Hf3GaN2 (P6_3/mmc, No. 194), neutral C at an interstitial site (C(i)), calculated in a cell of 48 atoms / HSE06 hybrid DFT / density of states within about 0.4 eV of the Fermi energy: 0.284 states/eV per atom
nickel nitride (P6_322, No. 182), Sn-on-Ni substitution (SnNi), 1 out of 18 / HSE06 hybrid DFT (remark: doubtful: it includes the strain energy of another functional's geometry) / energy of substitution: 0.80 eV
HfSnS2Te2 (P-3m1, No. 164), neutral vacancy on the Sn sublattice (VSn), pure-element reservoirs, 24-atom supercell / MACE-MPA-0 (machine-learned potential) (remark: doubtful: it includes the strain energy of another functional's geometry) / defect formation enthalpy ΔHf: 2.77 eV
Mg2FeGa3(10-10) surface (P6_3/mmc, No. 194), 13.5 Å thick layer / HSE06 hybrid DFT (remark: doubtful) / vacuum work function: 3.74 eV
CaB2N4H16 (C2/m, No. 12), neutral interstitial N (N(i)), pure-element reservoirs, 69-atom supercell / PET-OMat-S+D3(BJ) (machine-learned potential) / defect formation enthalpy ΔHf: -0.31 eV
ordered Ge0.5Si2.5C(11-20) surface (P3m1, No. 156), 8.4 Å thick layer / GGA-PBEsol / vacuum work function: 4.63 eV
Ge2Bi2Te5 (R3m, No. 160), Cd-on-Bi substitution (CdBi) (site 2 of 2), 1 out of 8 / DFT-LDA / energy of substitution: -0.16 eV
Nb2Rh3Ni3 (Pmmm, No. 47), neutral Rh on the Ni site (RhNi) (next to 4 Nb, 2 Ni and 6 Rh), pure-element reservoirs, 32-atom supercell / GGA-PBEsol / defect formation enthalpy ΔHf: -0.15 eV
PdAu4Ag4(110) surface (I4/mmm, No. 139), 12.2 Å thick layer / MACE-MPA-0 (machine-learned potential) / surface energy: 0.87 J m-2
Mn2Sn3O8 (C2/m) / rigid-ion Morse (force field) / frequency of the lowest Γ-point optical mode (negative values denote imaginary frequencies): 126.9 cm⁻¹
LaAl2C2(10-11) surface (P-3m1, No. 164), 11.0 Å thick layer / vdW-DF3-opt1 (remark: doubtful: it includes the strain energy of another functional's geometry) / surface energy: 1.53 J m-2
MnAu3, (0001) slab, thickness of about 9 Å, with substitution of the outermost Au by Pd / GGA-PBEsol / vacuum work function: 4.94 eV
ordered Sr0.5Ca0.5AgAs(11-20) surface (P-3m1, No. 164), 8.9 Å thick layer / HISS / computed smallest valence-to-conduction band gap at the same k-point: 0.850 eV
Y4BSe3 (Cmmm) / r2SCAN+SOC / density of states within about 0.4 eV of the Fermi energy: 0.269 states/eV per atom
In5N3P2 (R3m), (11-20) surface, 3.7 Å film / r2SCAN+D3(BJ)-ATM / surface energy: 0.73 J m-2
ScZrTi2P2(100) surface (I4mm, No. 107), 7.3 Å thick layer / HSE12s (remark: doubtful: it includes the strain energy of another functional's geometry) / surface energy: 2.07 J m-2
Ta5Pd(110) surface (P4/mmm, No. 123), 9.3 Å thick layer / HISS+SOC (remark: doubtful: it includes the strain energy of another functional's geometry) / surface energy: 2.75 J m-2
La2IrAu3Ga4 (P-4m2), neutral Au vacancy (5-fold site), 30-atom cell, from the pure elements / PET-OMat-S (machine-learned potential) / defect formation enthalpy ΔHf: 1.48 eV
stannite copper cadmium tin selenide (I-42m, No. 121), Te-on-Se substitution (TeSe), 1 out of 16 / SevenNet-0 (machine-learned potential) / energy of substitution: 0.34 eV
PdAg3 (P63/mmc), neutral Ag-on-Pd antisite, 24-atom cell / HISS / density of states within about 0.4 eV of the Fermi energy: 0.184 states/eV per atom
V3PO7(11-20) surface (R3m, No. 160), 4.0 Å thick layer / r2SCAN meta-GGA / magnetization M: 0.55 Bohr magnetons per atom
GaAl3P2As2 (P-4m2) / MN12-L / computed maximum bandgap in the neighbourhood of the Fermi energy: 1.795 eV / computed energy separation between the highest filled and lowest empty states: 1.795 eV
Rb6HgS4 (P6_3mc, No. 186), Au-on-Hg substitution (AuHg), 1 out of 4 / r2SCAN meta-GGA / unit-cell parameter a: 10.40 angstrom / length of lattice vector c: 7.957 angstrom / mean distance between the dopant and its 4 nearest neighbours: 2.574 angstrom / lattice volume change on a per-atom basis: -0.561 %
SrLa5Ag6(010) surface (Cmmm, No. 65), 8.0 Å thick layer / r2SCAN meta-GGA / surface energy: 0.85 J m-2